[r2SCAN meta-GGA] Ga3 Sr2 Zn6 (P-62m), (10-10) face, 13.3 Å thick layer: mean distance to the nearest neighbour = 2.657 Å, distance between the film's outermost nuclei = 11.68 Å, shortest distance between two atoms = 2.502 Å
[r2SCAN meta-GGA] Ag1 Au1 Sn1 (F-43m), (110) face, 13.6 Å thick layer: mean distance to the nearest neighbour = 2.750 Å, distance between the film's outermost nuclei = 11.81 Å, shortest distance between two atoms = 2.707 Å
[r2SCAN meta-GGA] ScZr2Zn6 (P6/mmm), (10-10) surface, 12.8 Å film: mean distance to the nearest neighbour = 2.627 Å, distance between the film's outermost nuclei = 10.95 Å, shortest distance between two atoms = 2.450 Å
[GGA-PBEsol] Zr2VMnGe2 (P-4m2), (001) surface, 7.1 Å film: mean distance to the nearest neighbour = 2.576 Å, distance between the film's outermost nuclei = 4.619 Å, shortest distance between two atoms = 2.523 Å
[r2SCAN meta-GGA] Au1 Pt3 (Pmmm), (110) face, 6.9 Å thick layer: mean distance to the nearest neighbour = 2.696 Å, distance between the film's outermost nuclei = 5.075 Å, shortest distance between two atoms = 2.652 Å
[r2SCAN meta-GGA] Rh3Ni2CuAl6 (C2/m), (001) surface, 18.7 Å film: mean distance to the nearest neighbour = 2.510 Å, distance between the film's outermost nuclei = 16.83 Å, shortest distance between two atoms = 2.430 Å
[HSE06 hybrid DFT] Al1 Ga4 Sb5 (I-4m2), (100) face, 4.3 Å thick layer: mean distance to the nearest neighbour = 2.610 Å, distance between the film's outermost nuclei = 3.186 Å, shortest distance between two atoms = 2.607 Å
[r2SCAN meta-GGA] Ru (R-3m), (11-20) surface, 4.0 Å film: mean distance to the nearest neighbour = 2.481 Å, distance between the film's outermost nuclei = 2.463 Å, shortest distance between two atoms = 2.402 Å
[r2SCAN meta-GGA] Mn4 P2 Sc1 (P42/mnm), (100) face, 13.5 Å thick layer (remark: doubtful): mean distance to the nearest neighbour = 2.302 Å, distance between the film's outermost nuclei = 13.12 Å, shortest distance between two atoms = 2.205 Å
[r2SCAN meta-GGA] Ge4 Ni2 Zr3 (C2/m), (010) face, 4.0 Å thick layer: mean distance to the nearest neighbour = 2.454 Å, distance between the film's outermost nuclei = 2.496 Å, shortest distance between two atoms = 2.384 Å
[r2SCAN meta-GGA] Cu2 Hg1 S2 Se2 Si1 (Fmm2), (110) face, 11.1 Å thick layer: mean distance to the nearest neighbour = 2.276 Å, distance between the film's outermost nuclei = 10.86 Å, shortest distance between two atoms = 2.049 Å
[r2SCAN meta-GGA] Ag1 Sb1 Sn2 (R-3m), (11-20) face, 8.4 Å thick layer: mean distance to the nearest neighbour = 2.870 Å, distance between the film's outermost nuclei = 6.987 Å, shortest distance between two atoms = 2.827 Å
[GGA-PBEsol] In2 Se1 (C2/m), (001) face, 12.2 Å thick layer: mean distance to the nearest neighbour = 2.823 Å, distance between the film's outermost nuclei = 11.80 Å, shortest distance between two atoms = 2.765 Å
[r2SCAN meta-GGA] C2 Ta3 (R-3m), (11-20) face, 9.4 Å thick layer: mean distance to the nearest neighbour = 2.122 Å, distance between the film's outermost nuclei = 7.772 Å, shortest distance between two atoms = 2.053 Å
[GGA-PBEsol] Au1 V1 (P21/m), (100) face, 5.5 Å thick layer: mean distance to the nearest neighbour = 2.531 Å, distance between the film's outermost nuclei = 3.611 Å, shortest distance between two atoms = 2.345 Å
[r2SCAN meta-GGA] Al1 Ru1 Zr1 (P-62m), (10-10) face, 21.0 Å thick layer: mean distance to the nearest neighbour = 2.620 Å, distance between the film's outermost nuclei = 19.12 Å, shortest distance between two atoms = 2.526 Å